We ran HSE06 on r2SCAN geometries on the O atom (of those within 4 Å) whose 1s level changes most at an O vacancy holding one H (charge -1; with two electrons trapped on metals) in a-InGaZnO (In:Ga:Zn = 5:1:6) (remark: such values missed their lab check; a learned potential made the glass; most sites may ionize in a larger cell; some sites aren't minima in HSE06; some sites include a lasting rearrangement of the glass; most sites are probably less stable than at charge +1) and found that its site-averaged magnitude of C_Q for ¹⁷O (12 sites) is 3.47 MHz, its smallest absolute ¹⁷O NQCC (C_Q) of 12 oxygen sites is 1.63 MHz, its max abs(C_Q) of ¹⁷O over 12 sites is 5.41 MHz and its 1σ spread in the magnitude of C_Q(¹⁷O) across 12 sites is 1.19 MHz.
When an Gd_Hf–V_O pair at the 180° domain wall lying in the (010) plane of the polar o-phase (Pca2₁) of Hf$_{0.5}$Zr$_{0.5}$O$_2$ (with the tetragonal pattern reversed and the polar layers in register, which is locally Pbca, cations ordered in planes that alternate along c, charge +1, defect at (0, 0, 0) and (0.25, -0.25, 0.25) of the non-polar parent's cell, 3-fold O site, one defect per 53 Å² of wall) is calculated with r2SCAN+rVV10 (remark: not checked against measurements; uncorrected for its images' field, which can attract the wall), the defect-to-DW binding energy (positive means attraction) is 0.047 eV and the energy difference between the two domains (absolute value) is 0.000 eV.
When polar orthorhombic HfO$_2$ (space group 29) with cation-site La at 6.25% and compensating O vacancies on 1.56% of the O sublattice ((001) film, +1% biaxial strain, Hf$_{30}$La$_2$O$_{63}$ SQS cell, single domain, axis 1 = long axis, axis 3 ∥ P (fluorite reference)) is calculated with r2SCAN meta-GGA (remark: not checked against measurements), the stiffness tensor element c$_{44}$ is 87 GPa, the stiffness tensor element c$_{55}$ is 66 GPa and the stiffness tensor element c$_{66}$ is 103 GPa.
When an In atom (neighbours O at 2.05, 2.05, 2.15, 2.16 and 2.29 Å; nearest metal Zn at 2.98 Å; 5.14 Å from the defect) at an O vacancy (charge +1; the missing O was bonded to 2 In and 1 Ga; nearest metals Ga at 1.8 Å, In at 2.1 Å, In at 2.4 Å, In at 2.8 Å and Ga at 3.4 Å) in a-InGaZnO (In:Ga:Zn = 2:1:1) is calculated with r2SCAN meta-GGA (remark: a learned potential made the glass; this form is never the stable one in HSE06), the s-channel spin population in the atom's projector augmented-wave sphere is 0.003 electrons, the p component of the local spin magnetization in the PAW sphere is 0.002 electrons and the d contribution to the atomic spin moment inside the PAW sphere is 0.000 electrons.
We ran transition-state theory on rev-vdW-DF2//r2SCAN+rVV10 on the reaction Ru(EtCp)2 → C14H17Ru* + H* (by C-H scission; Ru(EtCp)2 = bis(ethylcyclopentadienyl)ruthenium) at a full inhibitor layer of 3-hexyne (bound by hexyne → C6H9* + ½ H2; 2.7 per nm²) on bare Cu(111) (1.48 nm² cell, gas at 10 Pa) (remark: not checked against measurements; an unconfirmed saddle; the inhibitors move aside, over an unknown barrier; with estimated vibrations) and found that its activation energy for reaction out of the adsorbed state from the Arrhenius equation at 250 °C is 1.65 eV, its log10[k(250 °C)/s⁻¹] for the adsorbed precursor state reacting is -2.1, its log10 of the back-reaction rate constant in s⁻¹ at 250 °C is 6.8 and its log10 of the probability of reaction per gas-surface collision at 250 °C is -15.9.
When C on the O site near the a-SiO$_2$/a-InGaZnO$_4$ heterointerface (interface model 2) (z = 1.7 Å into amorphous SiO$_2$, with z = 0 at interface 1) is calculated with HSE06 hybrid DFT (remark: one site in one model; shallow levels aren't counted), the thermodynamically stable charge state with E$_F$ at the valence band maximum of amorphous InGaZnO$_4$ is 2 e and the most stable charge state when E$_F$ lies at the CBM of a-InGaZnO$_4$ is 1 e.
When C on Si's site next to S on Si's site in diamond cubic Si (space group Fd-3m) (charge +1, spin 1/2, about C3v symmetry, nucleus: Si with 1 C at 1.91 Å and 3 Si at 2.37 to 2.41 Å, 1.91 Å from the atom with the most spin, mean of 3 alike) is calculated with DD-PBE0 on HSE06 geometries (remark: sensitive to the k-mesh), the net spin within the atom's Voronoi cell is 0.009 electrons.
We ran r2SCAN meta-GGA on interstitial gallium ($\mathrm{Ga_{i}}$) diffusion in hexagonal La$_2$O$_3$ (space group No. 164) (path: the lowest for long-range travel within one plane, charge +1) (remark: a rival form or path lies close; it may have changed its form; not checked against measurements) and found that its migration barrier E$_m$ (ε$_{biaxial}$ = +2%, (001) plane) is 1.488 eV.